MgCr2O4 (I41/amd), neutral Cr-on-Mg antisite, 28-atom cell by DFT-PBE => mean radial shift ⟨Δr⟩ of the defect's first neighbours (negative if inward) -0.002 Å, maximum displacement of a host atom from its unrelaxed position 0.056 Å
GeSi2 (Cm, no. 8), neutral point defect Ge_Si (site 3 of 5), 36-atom cell by DFT-PBEsol => mean radial shift ⟨Δr⟩ of the defect's first neighbours (negative if inward) 0.036 Å, maximum displacement of a host atom from its unrelaxed position 0.038 Å
ordered Zr0.5Ti0.5Si2 (Amm2, no. 38), neutral point defect Zr_Ti, 30-atom cell by DFT-PBE => mean radial shift ⟨Δr⟩ of the defect's first neighbours (negative if inward) 0.053 Å, maximum displacement of a host atom from its unrelaxed position 0.067 Å
hexagonal GST-147, neutral point defect Vac_Sb (site 1 of 2), 36-atom cell by rev-vdW-DF2 => mean radial shift ⟨Δr⟩ of the defect's first neighbours (negative if inward) -0.066 Å, maximum displacement of a host atom from its unrelaxed position 0.167 Å
ordered GaSe0.875S0.125 (P3m1, no. 156), neutral point defect Vac_Ga (site 5 of 8), 48-atom cell by PBE+D3(BJ) => mean radial shift ⟨Δr⟩ of the defect's first neighbours (negative if inward) -0.633 Å, maximum displacement of a host atom from its unrelaxed position 1.193 Å
W2RuIrO8 (Cmm2), neutral Ir-on-W antisite (site 2 of 2), 24-atom cell by DFT-PBEsol => mean radial shift ⟨Δr⟩ of the defect's first neighbours (negative if inward) 0.050 Å, maximum displacement of a host atom from its unrelaxed position 0.122 Å
TiSiC2 (R3m), neutral C vacancy (next to 3 Si and 1 Ti), under -1% of biaxial strain in the (0001) plane (on the ordered crystal's own axes), 64-atom cell by DFT-PBEsol => mean radial shift ⟨Δr⟩ of the defect's first neighbours (negative if inward) 0.027 Å, maximum displacement of a host atom from its unrelaxed position 0.195 Å
cubic barium fluoride (Fm-3m, no. 225), neutral point defect Vac_Ba, 24-atom cell by DFT-PBEsol => mean radial shift ⟨Δr⟩ of the defect's first neighbours (negative if inward) 0.293 Å, maximum displacement of a host atom from its unrelaxed position 0.293 Å
BAl5N6 (R3, no. 146), neutral point defect Vac_Al (site 2 of 3), 48-atom cell by DFT-PBE => mean radial shift ⟨Δr⟩ of the defect's first neighbours (negative if inward) 0.125 Å, maximum displacement of a host atom from its unrelaxed position 0.233 Å
NbTi2HfSi8 (Pm, no. 6), neutral point defect Vac_Si (site 1 of 8), 24-atom cell by DFT-r2SCAN => mean radial shift ⟨Δr⟩ of the defect's first neighbours (negative if inward) -0.071 Å, maximum displacement of a host atom from its unrelaxed position 0.402 Å
TaWS3Se (P3m1), neutral Se vacancy, 24-atom cell by r2SCAN+D3(BJ) => mean radial shift ⟨Δr⟩ of the defect's first neighbours (negative if inward) -0.056 Å, maximum displacement of a host atom from its unrelaxed position 0.068 Å
NaMgVO4 (Cmcm), neutral V-on-Mg antisite, 28-atom cell by DFT-PBEsol => mean radial shift ⟨Δr⟩ of the defect's first neighbours (negative if inward) -0.075 Å, maximum displacement of a host atom from its unrelaxed position 0.084 Å